| crystal | space group | case | theory | remark | isotropic ⁶⁷Zn hyperfine coupling a [MHz] | axial ⁶⁷Zn hyperfine coupling b (A∥ = a + 2b) [MHz] |
|---|---|---|---|---|---|---|
| wurtzite zinc(II) oxide | P63mc, no. 186 | pair made of a Mg-for-Zn substitution and a vacant Zn site (Mg_{Zn}–Vac_{Zn}), charge 0, spin 1, about C1 symmetry, nucleus: Zn with 4 O at 1.93 to 2.01 Å, 3.97 Å from the atom with the most spin | DD-PBE0 on HSE06 geometries | the isotropic part lacks core polarization | -9.12 | 1.13 |
| InGaZnO4 | P2/m | Li on Zn's site next to a vacancy of O, Ga and Zn ordered in rows, charge 0, spin 1/2, on the O site with 3 In and 1 Zn at a mean 2.12 Å, about Cs symmetry, nucleus: Zn with 4 O at 1.97 to 2.03 Å, 4.85 Å from the atom with the most spin | r2SCAN on HSE06 geometries | this charge is never the stable one; the isotropic part lacks core polarization | 11.2 | 0.41 |